AlₓGa₁₋ₓN (x = 0.4375)/In₀.₁₈₇₅Al₀.₃₁₂₅Ga₀.₅N heterojunction on a (0001) GaN substrate
functional: HSE06 + SOC
remark: this method failed a lab check: barrier for holes
Ev(Al₀.₄₃₇₅Ga₀.₅₆₂₅N) - Ev(In₀.₁₈₇₅Al₀.₃₁₂₅Ga₀.₅N): -0.279 eV

Fd-3m La2Zr2O7(110) on Fm-3m LiI(110)
functional: r2SCAN+rVV10 with HSE06 band edges
Ev(La₂Zr₂O₇) - Ev(LiI): -1.35 eV
Ec(La₂Zr₂O₇) - Ec(LiI): -0.762 eV